SrLaAgSi3 [Fmmm, no. 69] by DFT-r2SCAN -> 5d-projected electron count per La site in the occupied bands 2.2, occupied La 5d band centre relative to EF -2.11 eV, 4f-projected electron count per La site in the occupied bands 0.1, occupied La 4f band centre relative to EF -2.09 eV, 4d-projected electron count per Ag site in the occupied bands 9.7, occupied Ag 4d band centre relative to EF -5.75 eV